Computed values

Q: What does r2SCAN+rVV10 give for MgNi$_5$As$_4$ in Pmmn, No. 59?
A: The energy of formation is -0.32 eV/atom.

Q: What does r2SCAN+U give for CoFe$_2$Sc$_2$O$_7$ in P6$_3$mc, No. 186?
A: The gain of a spin spiral over the lowest collinear order is 5.3 meV per magnetic atom, the twist of the spin spiral is 726 ° per nm, the period of the spin spiral is 5 Å and the angle from collinear of the spiral's nearest spins that turn is 78 °.

Q: What does r2SCAN+U give for CsFe$_3$Mo$_2$O$_{11}$ in P321, No. 150?
A: The energy of formation is -1.83 eV/atom.

Q: What does r2SCAN give for Cu4ZnS3 in C2?
A: The density is 5.40 g/cm³, the energy above competing phases is 61 meV/atom and the cohesive energy is 3.59 eV/atom.

Task: estimate the r2SCAN+U+rVV10 result for CoThCl$_6$ in P2$_1$/c, No. 14 (remark: the magnetic order is undecided).
Answer: largest atomic moment 2.68 μB, magnetisation 0.17 T and lead of parallel spins over the best other order 0.0 meV per magnetic atom

Q: What does r2SCAN+U+rVV10 give for BiV$_3$O$_6$ in P6$_3$/mcm, No. 193?
A: The net moment is 0.00 μB/atom.

Task: estimate the r2SCAN result for the (11-21) surface of NbMnSi in P-62m.
Answer: surface energy 2.23 J/m2

Q: What does r2SCAN give for the (001) surface of LuCr2Ga4 in I4/mmm?
A: The work function is 3.82 eV.

Q: What does r2SCAN give for a (051) slab of VPd$_2$ in Immm, No. 71?
A: The surface energy is 1.90 J/m2.

Q: What does the RPA on the bulk modulus (on r2SCAN's orbitals) give for W$_3$Be$_4$B$_4$ in I4/mmm, No. 139?
A: The bulk modulus by the RPA is 258 GPa.

Q: What does HSE06 with spin-orbit coupling give for Pd$_3$Si$_2$S$_6$ in R$\bar{3}$m, No. 166?
A: The calculated band gap is 2.40 eV.

Q: What does r2SCAN give for V$_6$ZnSn in P4/mmm, No. 123?
A: The largest atomic moment is 1.52 μB, the size of the spin polarisation at Fermi level is 0.00 % and the lead of parallel spins over the best other order is -69 meV per magnetic atom.

Task: estimate the r2SCAN+rVV10 result for Bi2MnSnS6 in P42/nnm.
Answer: energy of formation -0.47 eV/atom

Task: estimate the r2SCAN+rVV10 result for SnNbF$_6$ in P$\bar{3}$, No. 147.
Answer: net moment 0.00 μB/atom

Q: What does r2SCAN give for Hf$_7$VPd$_8$InSn$_7$ in F$\bar{4}$3m, No. 216?
A: The volume is 20.9 Å³/atom.

Q: What does HSE06 give for C$_5$N$_4$ in R3c, No. 161?
A: The calculated band gap is 7.36 eV.

Q: What does r2SCAN+rVV10 give for BiIrO$_3$ in C2/c, No. 15 (remark: the magnetic order is undecided)?
A: The net moment is 0.01 μB/atom.

Q: What does r2SCAN give for ScRuMoO6 in P-421m?
A: The largest atomic moment is 0.38 μB, the magnetisation is 0.00 T, the size of the spin polarisation at Fermi level is 0.00 % and the lead of parallel spins over the best other order is -20 meV per magnetic atom.

Q: What does r2SCAN give for Mn$_2$Fe$_3$Al$_3$ in Immm, No. 71?
A: The net moment is 0.00 μB/atom.

Task: estimate the r2SCAN result for TiFeIr2 in Fm-3m.
Answer: density 14.35 g/cm³, cohesive energy 6.45 eV/atom and states at Fermi level 1.097 per eV per atom

Task: estimate the r2SCAN result for Sc$_2$InGa in Fm$\bar{3}$m, No. 225.
Answer: bulk modulus 76 GPa

Task: estimate the r2SCAN+U result for LiZn$_2$CoMn$_2$O$_8$ in P4$_3$2$_1$2, No. 96.
Answer: volume 9.7 Å³/atom

Q: What does r2SCAN+rVV10 give for a (111) slab of MgHgGe in Pnma, No. 62?
A: The surface energy is 0.49 J/m2.

Task: estimate the r2SCAN result for CuPd$_2$F$_6$ in P$\bar{1}$, No. 2.
Answer: net moment 0.00 μB/atom